formula	space group	system	functional	result
La3Ir2Pd2Si4	Immm	-	DFT-r2SCAN	V_zz at the Ir nucleus -0.57 ×10²¹ V/m²; Ir-site field-gradient asymmetry parameter 0.19; Ir NQCC (absolute value) 11.2 MHz; highest pure quadrupole resonance frequency of iridium 5.63 MHz
YF3 (yttrium fluoride)	P6_3/m, #176	hafnium incorporated on the yttrium sublattice (HfY)	r²SCAN with HSE06 band edges	transition level ε(−2/−3) measured down from the CBM 0.18 eV